Simulation summary

With ωB97M-V//r2SCAN+rVV10, we obtain for tetraisopropoxohafnium adsorbed on a full inhibitor layer of aniline (bound by aniline + OH* → C6H6N* + H2O; 4.2 per nm²), less one molecule per cell, on amorphous HfO2 with 6.7 OH per nm² (1.19 nm² cell) (remark: not checked against measurements; crowded by its periodic images; one patch of a glass that a learned potential made) a molecular adsorption energy, E(surface + molecule) − E(surface) − E(molecule) of -1.27 eV.